Computed values

crystal  space group  case  theory  remark  result
LaCa5N4 (100)  No. 12  7.6 Å thick  r2SCAN  -  surface energy 0.64 J/m²
Ir2NiO6  P42/mnm  (100) surface, 8.9 Å film  PBEsol  -  mean distance to the nearest neighbour 1.911 Å; distance between the film's outermost nuclei 8.572 Å; shortest distance between two atoms 1.882 Å
Sn2CoZr6  No. 189  Na atom occupying a Zr lattice site (13-fold site), sublattice concentration 1/18  HSE06  -  density of states within about 0.4 eV of the Fermi level 0.688 states/eV per atom
AlGa3In2Sb6  No. 115  -  r2SCAN  -  lattice constant a 4.440 Å; lattice constant c 18.87 Å
HfK2H6 (10-10)  No. 189  5.4 Å thick  TASK  doubtful: the result may have an error that comes from the set-up or the analysis  calculated band gap 3.54 eV
Pt2B  No. 194  Li atom occupying a Pt lattice site, sublattice concentration 1/16  LAK  -  density of states within about 0.4 eV of the Fermi level 0.404 states/eV per atom
PtSi2 (010)  No. 58  12.0 Å thick  r2SCAN+SOC  -  work function 4.75 eV
Zr3ZnO  Cmcm  (110) surface, 12.9 Å film  HSE06  doubtful: it includes the strain energy of another functional's geometry  surface energy 1.94 J/m²
Cu2TeCl6  No. 148  -  HSE06+D3  -  calculated smallest direct gap 2.969 eV
ZnCd3MgTe5 (11-20)  No. 160  6.8 Å thick  r2SCAN  -  surface energy 0.31 J/m²
TaZr2HfSe8  No. 12  neutral Zr interstitial, simulation box of 24 atoms  rVV10  -  density of states within about 0.4 eV of the Fermi level 0.417 states/eV per atom
GaAl5N2P3As  No. 8  -  PBEsol  -  energy of formation -0.57 eV per atom
MoNbSe4  No. 12  2D form, thickness of 3 layers  r2SCAN  -  density of states within about 0.2 eV of the Fermi level 0.547 states/eV per atom
SnSi2Ge3  P63mc  neutral Si vacancy (site 2 of 2), 36-atom cell  BEEF-vdW  doubtful  net spin moment of the cell 0.329 μB; largest spin moment on one atom 0.032 μB
Mo3TaTi2 (11-20)  No. 156  6.8 Å thick  r2SCAN+SOC  -  density of states within about 0.2 eV of the Fermi level 1.050 states/eV per atom
Al2AuBaGe (100)  No. 107  8.9 Å thick  PBEsol  -  surface energy 0.96 J/m²
Na2GaBO4  I-4  -  MACE-MPA-0 (machine-learned potential)  -  elastic constant C44 72.39 GPa; highest zone-centre vibration of the computed cell 815.9 cm⁻¹; Poisson's ratio (Hill average) 0.281; longitudinal speed of sound in a polycrystal 6.621 km/s; transverse speed of sound in a polycrystal 3.651 km/s; elastic Debye temperature 543.2 K
Rh6YSi4  No. 187  Fe atom occupying a Rh lattice site (4-fold site), sublattice concentration 1/18  OFR2  doubtful: it includes the strain energy of another functional's geometry  substitution energy 1.42 eV
CoC14N2H18O5  No. 6  Cl atom occupying an O lattice site (site 1 of 5), sublattice concentration 1/5  HSE06  -  calculated gap between filled and empty levels 1.343 eV; net spin moment of the cell 2 μB; largest spin moment on one atom 2.641 μB
HgCd2SSe2 (110)  No. 36  12.8 Å thick  HSE06  -  calculated band gap 1.88 eV
CaYRh4Sn2  P-6m2  (11-20) surface, 11.1 Å film  HSE06  doubtful: it includes the strain energy of another functional's geometry  surface energy 1.32 J/m²
magnesium selenite (MgSeO3)  No. 62  -  r2SCAN  -  lattice constant a 5.914 Å; lattice constant b 7.643 Å; lattice constant c 5.002 Å
SnMgRbCs  No. 38  neutral Mg on the Sn site (site 1 of 2), 32-atom supercell, elemental reference states  optB86b-vdW  doubtful: it includes the strain energy of another functional's geometry  defect formation energy 1.80 eV
GaCrTa6  No. 200  -  r2SCAN  -  net moment 0.14 μB per atom
Au5Zn2  C2/c  (001) surface, 11.0 Å film  SevenNet-0 (machine-learned potential)  -  surface energy 0.63 J/m²
La3YPt8  Cm  Hf substituting for La (next to 4 La and 12 Pt), 1 in 9  rev-vdW-DF2  doubtful: the average over energy may be far from the value at the Fermi level itself, and can even change the other way  density of states within about 0.4 eV of the Fermi level 0.511 states/eV per atom
Pd2Mo2VTi  No. 74  -  r2SCAN  -  energy of formation -0.31 eV per atom
HfPdAgIn  F-43m  (110) surface, 4.7 Å film  r2SCAN  -  surface energy 1.24 J/m²
SnAlAgTe4  No. 82  neutral Ag on the Al site, 35-atom supercell, elemental reference states  SevenNet-0 (machine-learned potential)  -  defect formation energy 1.48 eV
W4Ti4C5  No. 160  P atom occupying a C lattice site (site 2 of 3), sublattice concentration 1/10  r2SCAN+D3(BJ)  -  substitution energy 1.97 eV
Ga4Zn3PdBa2  No. 115  neutral Pd on the Zn site (4-fold site), simulation box of 30 atoms  r2SCAN  -  density of states within about 0.4 eV of the Fermi level 0.446 states/eV per atom
GaNiTlF6  No. 149  -  HSE06  -  volume 16.5 Å³ per atom